Simulation summary

| Crystal | Functional | per-molecule binding energy E_bind/N [kJ/mol] |
|---|---|---|
| (HF)2(NH2F) system under study | counterpoise-corrected MP2/CBS with CCSD(T) correction for pairs and strains | 24.2 |